mBEEF run on ScAlN2 (P3m1), (11-20) surface plane, slab thickness = 6.6 Å finished: conduction band minimum below the vacuum level = 2.16 eV
DFT-HSE06 run on Mg2Cd3S3Se2 (R3m), (11-20) surface plane, slab thickness = 8.3 Å finished: conduction band minimum below the vacuum level = 3.68 eV